Q: What does optB86b-vdW give for NbNaF₆ (R-3)?
A: The mass density is 3.29 g/cm³ and the ΔE vs. competing phases is 42 meV atom⁻¹.

Q: What does r2SCAN give for MnRh3IrGa3 (Fd-3m)?
A: The mass density is 11.62 g/cm³, the ΔE vs. competing phases is 0 meV atom⁻¹, the energy of cohesion is 5.08 eV atom⁻¹ and the DOS(E_F) is 0.16 per eV per atom.

Task: estimate the r2SCAN result for ZnLu₃PO₃F₂ (R-3m).
Answer: mass density 8.58 g/cm³, ΔE vs. competing phases 15 meV atom⁻¹ and energy of cohesion 6.10 eV atom⁻¹

Task: estimate the r²SCAN+rVV10 result for GdBi5MnGe5Te15 (Cm).
Answer: mass density 6.96 g/cm³, ΔE vs. competing phases 49 meV atom⁻¹ and energy of cohesion 3.21 eV atom⁻¹

Task: estimate the r2SCAN result for Sr₂OF₂ (P-3m1).
Answer: mass density 4.60 g/cm³, ΔE vs. competing phases 53 meV atom⁻¹ and energy of cohesion 5.32 eV atom⁻¹

Task: estimate the r²SCAN+rVV10 result for SrLiAs (P6₃/mmc).
Answer: mass density 4.00 g/cm³, ΔE vs. competing phases -68 meV atom⁻¹ and energy of cohesion 3.42 eV atom⁻¹

Q: What does r2SCAN give for ZrY₂Sr₂KSb₂S₂Cl (P4/nmm)?
A: The mass density is 4.42 g/cm³, the ΔE vs. competing phases is 53 meV atom⁻¹ and the DOS(E_F) is 0.34 per eV per atom.

Q: What does r²SCAN+rVV10 give for Ge₂Se₃ (R-3m)?
A: The mass density is 5.74 g/cm³, the ΔE vs. competing phases is 75 meV atom⁻¹, the energy of cohesion is 3.45 eV atom⁻¹ and the DOS(E_F) is 0.44 per eV per atom.

Task: estimate the r²SCAN+rVV10 result for RhTa₆Se₂ (I4/mmm).
Answer: mass density 13.67 g/cm³, ΔE vs. competing phases 65 meV atom⁻¹, energy of cohesion 7.18 eV atom⁻¹ and DOS(E_F) 0.61 per eV per atom

Task: estimate the r²SCAN+U result for alpha-VO(SO4) (P4/n).
Answer: mass density 3.40 g/cm³ and ΔE vs. competing phases 16 meV atom⁻¹
Measurements on VO(SO4) (P4/n) find a density of 3.36 g/cm³ (α, powder, X-ray density).

Task: estimate the r²SCAN0 result for AgY₈Sr₃F₃₂ (Cm).
Answer: mass density 4.91 g/cm³ and ΔE vs. competing phases 51 meV atom⁻¹

Task: estimate the r2SCAN result for Ir₂Ru₂Si₃P (P2₁/c).
Answer: mass density 10.71 g/cm³, ΔE vs. competing phases -2 meV atom⁻¹, energy of cohesion 6.23 eV atom⁻¹ and DOS(E_F) 0.21 per eV per atom

Task: estimate the r2SCAN result for Pt₃MgO₆ (Cmmm).
Answer: mass density 10.46 g/cm³, ΔE vs. competing phases -40 meV atom⁻¹ and energy of cohesion 4.71 eV atom⁻¹

Task: estimate the r2SCAN result for Al₁₉Ga₂NiLaNa₂O₃₅ (P-1).
Answer: mass density 3.93 g/cm³ and energy of cohesion 6.14 eV atom⁻¹

Task: estimate the r2SCAN result for Cu₃Pt₂ (R-3m).
Answer: mass density 14.55 g/cm³, ΔE vs. competing phases 33 meV atom⁻¹, energy of cohesion 4.75 eV atom⁻¹ and DOS(E_F) 0.36 per eV per atom

Q: What does r2SCAN give for Zr₂NS (P6₃/mmc)?
A: The mass density is 6.33 g/cm³, the ΔE vs. competing phases is 81 meV atom⁻¹, the energy of cohesion is 6.59 eV atom⁻¹ and the DOS(E_F) is 0.38 per eV per atom.

Q: What does r2SCAN give for Nb₃Ru₂O₁₀ (P4₂/mnm)?
A: The mass density is 6.29 g/cm³, the energy of cohesion is 6.32 eV atom⁻¹ and the DOS(E_F) is 0.195 per eV per atom.

Task: estimate the r²SCAN+U result for Mg₇Cu₁₇O₂₄ (Pmm2).
Answer: mass density 5.70 g/cm³ and ΔE vs. competing phases 27 meV atom⁻¹

Task: estimate the r²SCAN+rVV10 result for W₇FeSe₁₅S (Cm).
Answer: mass density 8.63 g/cm³, energy of cohesion 5.00 eV atom⁻¹ and DOS(E_F) 0.076 per eV per atom

Q: What does r2SCAN give for Hf5C3Bi2 (I4/mmm)?
A: The mass density is 11.90 g/cm³, the ΔE vs. competing phases is 80 meV atom⁻¹, the energy of cohesion is 6.62 eV atom⁻¹ and the DOS(E_F) is 0.43 per eV per atom.

Q: What does r²SCAN+rVV10 give for B₂ONF (Cmcm)?
A: The mass density is 2.31 g/cm³, the ΔE vs. competing phases is 76 meV atom⁻¹ and the energy of cohesion is 6.39 eV atom⁻¹.

Task: estimate the r²SCAN+rVV10 result for PbTlPt (P4/mbm).
Answer: mass density 14.83 g/cm³, ΔE vs. competing phases 60 meV atom⁻¹, energy of cohesion 3.99 eV atom⁻¹ and DOS(E_F) 0.45 per eV per atom

Task: estimate the r2SCAN result for Cu2GeO3 (P63/m).
Answer: mass density 4.98 g/cm³, ΔE vs. competing phases 160 meV atom⁻¹ and energy of cohesion 4.37 eV atom⁻¹

Task: estimate the r2SCAN result for Sn₄Mg₄Sr₃ (Immm).
Answer: mass density 4.44 g/cm³, ΔE vs. competing phases -7 meV atom⁻¹, energy of cohesion 2.90 eV atom⁻¹ and DOS(E_F) 0.13 per eV per atom

Q: What does r2SCAN give for Sc₂NiS₃ (C2/c)?
A: The mass density is 3.63 g/cm³ and the energy of cohesion is 5.25 eV atom⁻¹.

Q: What does r2SCAN give for CdHPO3 (R-3)?
A: The mass density is 4.29 g/cm³, the ΔE vs. competing phases is -1 meV atom⁻¹ and the energy of cohesion is 4.23 eV atom⁻¹.

Task: estimate the r2SCAN result for ScRh2Hg2 (Cmmm) (no spin).
Answer: mass density 11.75 g/cm³, energy of cohesion 3.57 eV atom⁻¹ and DOS(E_F) 0.295 per eV per atom

Q: What does r²SCAN+rVV10 give for CH₄S₆ (R3)?
A: The mass density is 1.75 g/cm³, the ΔE vs. competing phases is 21 meV atom⁻¹ and the energy of cohesion is 3.32 eV atom⁻¹.

Q: What does r2SCAN give for GaMgCu₃GeO₆ (C2)?
A: The mass density is 5.77 g/cm³, the ΔE vs. competing phases is -6 meV atom⁻¹ and the energy of cohesion is 4.69 eV atom⁻¹.

Q: What does r2SCAN give for TiBa₃O₅ (P4/ncc)?
A: The mass density is 5.57 g/cm³, the ΔE vs. competing phases is -11 meV atom⁻¹ and the energy of cohesion is 5.96 eV atom⁻¹.

Q: What does r²SCAN+U give for MgBiLaGeO₆ (R3)?
A: The mass density is 7.60 g/cm³.

Q: What does r2SCAN give for α-PbTeO₃?
A: The mass density is 6.99 g/cm³, the ΔE vs. competing phases is 9 meV atom⁻¹ and the energy of cohesion is 3.93 eV atom⁻¹.
Experiment gives PbTeO3 (plumbotellurite) a density of 7.16 g/cm³ (X-ray).